Calculated properties

crystal; symmetry; case; theory; result
cubic Y4ON3; Pm-3m; -; DFT (r2SCAN); "reflectivity at 450 nm 16 %; reflectivity at 550 nm 7 %; reflectivity at 633 nm 3 %; reflectivity at 650 nm 8 %"
cubic LaMgPt4; F-43m; -; DFT (r2SCAN); "reflectivity at 450 nm 54 %; reflectivity at 550 nm 53 %; reflectivity at 633 nm 53 %; reflectivity at 650 nm 52 %"
monoclinic Y2Ti2SiO9; C2/m; -; DFT (r2SCAN); "average Bader charge of Y 2.31 e; average Bader charge of Ti 2.34 e; average Bader charge of Si 3.32 e; average Bader charge of O -1.40 e"
tetragonal CrAl4; I4/m; -; DFT (r2SCAN); "n(Cr 3d) per atom summed over filled states 5.3; DOS-weighted average of E − EF over occupied Cr 3d states -1.89 eV; n(Al 3p) per atom summed over filled states 2.2; DOS-weighted average of E − EF over occupied Al 3p states -4.23 eV"
tetragonal Dy5Au2Sb; I4/mcm; -; DFT (r2SCAN); "principal component of the electric field gradient at the antimony site -5.85 ×10²¹ V/m²; (Vxx − Vyy)/Vzz at the Sb site 0.00; magnitude of the Sb quadrupole coupling constant 76.8 MHz; Sb NQR frequency ν_NQR (highest line) 23.0 MHz"
orthorhombic Mg14MnVO16; Pmmm; -; r²SCAN+U; max. atomic-sphere spin moment ms 4.14 Bohr magnetons
orthorhombic Ca3Cu9Al2; Immm; -; DFT (r2SCAN); "principal component of the electric field gradient at the aluminum site 3.15 ×10²¹ V/m²; (Vxx − Vyy)/Vzz at the Al site 0.01; magnitude of the Al quadrupole coupling constant 11.1 MHz; Al NQR frequency ν_NQR (highest line) 3.34 MHz"
monoclinic Mg3Fe3(AsO4)4; P21/c; -; r²SCAN+U; "n(O 2p) per atom summed over filled states 5.1; occupied O 2p band center relative to the valence band maximum -4.18 eV"
Zr5ZnSb2; I4/mcm; 121Sb Mössbauer spectrum; DFT (r2SCAN); "isomer shift at Sb nuclei (InSb standard) 2.22 mm/s; Sb quadrupole coupling constant -5.32 mm/s; principal component of the electric field gradient at the antimony site 12.1 ×10²¹ V/m²; (Vxx − Vyy)/Vzz at the Sb site 0.93"
K2MgFeCl6; C2/m; -; r²SCAN+U; heat of formation -1.9 eV/atom
NaBa3Ru2O9; P63/mmc; -; DFT (r2SCAN); average spin moment ms per Ru site including the moments it induces 2.4 Bohr magnetons
orthorhombic ScMgSn3; Pbcm; -; DFT (r2SCAN); density of states at the Fermi level 0.45 per eV per atom
orthorhombic La4RhPd3; Pmm2; -; DFT (r2SCAN); "abs. cross section per particle volume (small sphere in water, 400–700 nm) 16 μm²/μm³; abs. cross section per particle volume (small sphere in water, 700–1350 nm) 6.7 μm²/μm³"
P4O9; R-3c; -; r²SCAN+rVV10; electron band mass 4.30 m_e
Na2LaYS4; P2/m; -; DFT (r2SCAN); electron band mass 0.67 m_e
tetragonal NbPd14Zn; P4/mmm; -; DFT (r2SCAN); product of resistivity and electron mean free path along the least favourable axis 14.5 ×10⁻¹⁶ Ω m²
Mg3Rh4In; R-3m; -; DFT (r2SCAN); "n(Rh 4d) per atom summed over filled states 8.7; DOS-weighted average of E − EF over occupied Rh 4d states -1.82 eV; n(In 5s) per atom summed over filled states 1.2; DOS-weighted average of E − EF over occupied In 5s states -6.21 eV; n(In 5p) per atom summed over filled states 2.3; DOS-weighted average of E − EF over occupied In 5p states -3.24 eV"
monoclinic C20H12Ag2O4; C2/c; -; r²SCAN+rVV10; "average Bader charge of Ag 0.66 e; average Bader charge of H 0.05 e; average Bader charge of C 0.15 e; average Bader charge of O -1.22 e"
Ba2Pt6GeSb; R-3m; -; DFT (r2SCAN); "plasma energy 3.46 eV; r.m.s. Fermi speed 5.27 ×10⁵ m/s; ρ·λ 23.3 ×10⁻¹⁶ Ω m²; lowest plasma frequency ωp 2.20 eV; largest principal value of ωp 3.95 eV; figure of merit ρλ along the optimal transport axis 18.2 ×10⁻¹⁶ Ω m²"
tetragonal VRh4Zn2Ga; P4/mmm; -; DFT (r2SCAN); "perceptual lightness L* 81; a* coordinate in CIELAB color space 0.00; b* -4; chroma (C*ab) 4"
monoclinic CrV2S4; C2/m; -; DFT (r2SCAN); bulk modulus B 84 GPa
MgAg7Zn4; P-1; -; DFT (r2SCAN); "plasma energy 7.08 eV; r.m.s. Fermi speed 11.5 ×10⁵ m/s; ρ·λ 12.0 ×10⁻¹⁶ Ω m²; lowest plasma frequency ωp 6.46 eV; largest principal value of ωp 7.75 eV; figure of merit ρλ along the optimal transport axis 10.5 ×10⁻¹⁶ Ω m²"
Ca2Pd2Sn3; C2/m; -; DFT (r2SCAN); "plasma energy 4.42 eV; r.m.s. Fermi speed 6.48 ×10⁵ m/s; ρ·λ 17.4 ×10⁻¹⁶ Ω m²; lowest plasma frequency ωp 4.14 eV; largest principal value of ωp 4.89 eV; figure of merit ρλ along the optimal transport axis 13.9 ×10⁻¹⁶ Ω m²"
monoclinic MnPtS4; C2/m; -; hybrid DFT (HSE06); computed band gap 1.0 eV
tetragonal SrCa2GeN; P4/mmm; -; DFT (r2SCAN); "plasma energy 2.58 eV; r.m.s. Fermi speed 3.20 ×10⁵ m/s; ρ·λ 25.4 ×10⁻¹⁶ Ω m²; lowest plasma frequency ωp 1.44 eV; largest principal value of ωp 2.99 eV; figure of merit ρλ along the optimal transport axis 18.3 ×10⁻¹⁶ Ω m²"
tetragonal Pd3Pt; I4/mmm; -; DFT (r2SCAN); "abs. cross section per particle volume (small sphere in water, 400–700 nm) 13 μm²/μm³; abs. cross section per particle volume (small sphere in water, 700–1350 nm) 2.6 μm²/μm³"
orthorhombic Y2Se; Cmcm; -; r²SCAN+rVV10; "elastic stiffness constant C44 31.8 GPa; elastic stiffness constant C55 31.3 GPa; elastic stiffness constant C66 47.5 GPa"
monoclinic ScMo2Mn9; C2; -; DFT (r2SCAN); product of resistivity and electron mean free path along the least favourable axis 81.9 ×10⁻¹⁶ Ω m²
hexagonal Ti2PtP2; P63/mmc; -; DFT (r2SCAN); bulk modulus B 160 GPa
monoclinic FrMoBr6; C2/c; -; r²SCAN+U+rVV10; on-site magnetic moment m_Mo 1.07 Bohr magnetons
trigonal BaSrCu2Ge2; P-3m1; -; DFT (r2SCAN); "interband ε2 at 3 eV 3.0; interband ε2 at 5 eV 5.8"
Ni2Fe3W(PO4)6; R3; -; r²SCAN+U; elastic stiffness constant C15 1.9 GPa